H_i near the SiO₂/Si₀.₇₅Ge₀.₂₅(110) interface, Si₀.₇₅Ge₀.₂₅ coherently strained to Si, distance to interface 1 = 4.3 Å, in a-SiO₂, CN(Si) = 1 at q = +1, CN(Si) = 1 at q = -1 by HSE06 (remark: one site in one model; its rebonding leaves an atom further out short of a bond; this method missed its lab check) -> transition level above valence band of Si0.75Ge0.25 (+1/-1) 0.42 eV, transition level below conduction band of Si0.75Ge0.25 (+1/-1) 0.47 eV, transition level above valence band of amorphous SiO2 (+1/-1) 4.24 eV, transition level below conduction band of amorphous SiO2 (+1/-1) 3.23 eV
interstitial H near the interface of HfO2/SiO2 on Si0.75Ge0.25(001) strained to Si, 0.1 Å into the Si0.75Ge0.25 from interface 1, the upper (001) face of Si0.75Ge0.25 against SiO2, bonded to 1 Ge + 1 Si at charge +1, bonded to 1 Si at charge -1 by r2SCAN (remark: one site in one model; the same calculation in HSE06 missed its lab check) -> transition level above valence band of Si0.75Ge0.25 (+1/0) 0.25 eV, transition level above valence band of Si0.75Ge0.25 (0/-1) 0.47 eV
B on Si's site with added H near the interface of pseudomorphic Si0.75Ge0.25 on Si(001), 3.4 Å deep in Si, measured from interface 1 by HISS (remark: one site in one model; one charge is only metastable; the passivant doesn't stay bonded at the defect; the same calculation in HSE06 missed its lab check) -> transition level above valence band of Si0.75Ge0.25 (0/-1) 2.10 eV, transition level above valence band of Si0.75Ge0.25 (0/-2) 1.39 eV